Calculated properties

1. AlBN2 in P-4m2: DD-RSH-CAM calculated smallest direct gap 5.325 eV
2. wurtzite-derived Mg2PN3: DD-r2SCANH calculated smallest direct gap 6.842 eV
3. Sr3OTe2 in P-3m1: DD-r2SCANH calculated smallest direct gap 2.822 eV
4. MgCd3Te4 in R3m: HSE06 hybrid DFT calculated smallest direct gap 1.825 eV
5. Hf2GePtS8 in C2/m, keeping the Hf2SnPtS8 lattice: LC-ωPBE calculated smallest direct gap 5.707 eV
6. GaBAsSb in Cc: HISS calculated smallest direct gap 1.154 eV, m_h* (harmonic average over directions) 0.167 m_e
7. Cu2InGaSe3S in P1: HSE06 hybrid DFT calculated smallest direct gap 1.255 eV
8. Al2PAs in P3m1, +1.2% isotropic strain within the (0001) plane: r2SCANh calculated smallest direct gap 2.789 eV, strain energy per atom 3.567 meV atom⁻¹, half-trace of the in-plane stress tensor (compression negative) 2.249 GPa